formula & case & functional & remark & lower limit of log10 of the uptake rate on Mo(110) over that on H-terminated cristobalite (250 °C) & lower limit of log10 of the uptake rate on Mo(110) over that on H-terminated cristobalite (400 °C) & lower limit of log10 of the uptake rate on Mo(110) over that on H-terminated cristobalite (550 °C) & upper limit of log10 of the uptake rate on Mo(110) over that on H-terminated cristobalite (250 °C) & upper limit of log10 of the uptake rate on Mo(110) over that on H-terminated cristobalite (400 °C) & upper limit of log10 of the uptake rate on Mo(110) over that on H-terminated cristobalite (550 °C) \\
\hline
bare Mo(110) versus α-cristobalite SiO2(101) with 4.9 Si-H per nm² & initial uptake of MoCl5 after the inhibitor aniline (100 Pa; a layer with a one-molecule gap in each cell wherever it stays), precursor at 10 Pa & transition-state theory on rev-vdW-DF2//r2SCAN+rVV10 (no better than guessing on published processes) & this method missed its lab check on sticking probabilities; first steps on ideal surfaces, not a film's selectivity; the limits are for a further step that takes 1 s or no time; this approach missed its lab check on selectivity; uptake on Mo(110) may be too high & 10 & 8.8 & 8 & 14.5 & 12.3 & 10.9 \\